At the DFT-HSE06 level, the (Mg_Hf–Si_Hf) defect complex in monoclinic HfO2 (remark: some electrons of Mg_Hf–Si_Hf(-4) may be the host's own; Mg_Hf–Si_Hf(-4) may not be converged; shallow levels aren't counted) shows a lowest stable charge of -4 e.

According to DFT-HSE06, Si on Zr's site next to Ta on Zr's site in monoclinic ZrO2 (P21/c) (remark: some electrons of Si_Zr–Ta_Zr(-2) may be the host's own; shallow levels aren't counted) has a lowest stable charge of -2 e.

At the DFT-HSE06 level, the (C_N–Si_N) defect complex in β-Si3N4 (remark: shallow levels aren't counted) shows a lowest stable charge of -2 e.

At the DFT-HSE06 level, Si_Hf in ordered Hf0.5Zr0.5O2 (Pc) (chemically ordered alloy) (remark: some electrons of Si_Hf(-2) may be the host's own; shallow levels aren't counted) shows a lowest stable charge of -2 e.